We ran DFT (LDA) on a substitutional Br impurity at the Se site (Br_Se) in Zn₂Pd₈Se (No. 123) (1 in 4) (remark: doubtful: it includes the strain energy of another functional's geometry) and found that its substitutional energy is 1.27 eV.